DFT results

1. ScGe2SbTe5 (P3m1), +1.5% biaxial strain in the (0001) plane, other dimensions held: HSE03 calculated min. direct gap 0.647 eV